Computed values

1. baddeleyite-type HfO₂, Taᵢ, charge 0, spin 1/2, about C1 symmetry, nucleus: Hf with 7 O at 2.12 to 2.26 Å and 1 Ta at 2.64 Å, 2.64 Å from the atom with the most spin: DD-PBE0 on HSE06 geometries (remark: hardly checked against measurements for such a metal; the orbital term is left out, and may be large; the isotropic part lacks core polarization) isotropic hyperfine coupling constant of ¹⁷⁷Hf 77.8 MHz, dipolar ¹⁷⁷Hf hyperfine coupling constant T (A∥ = a_iso + 2T) 11.5 MHz